Computed values

| compound | space group | theory | remark | mixing enthalpy with respect to Pmn21 Ag2HgSiS4 and Pmn21 Ag2HgGeS4 [meV atom⁻¹] |
|---|---|---|---|---|
| Ag4GeHg2S8Si | Pm | WC | doubtful: it includes the strain energy of another functional's geometry | 0.390 |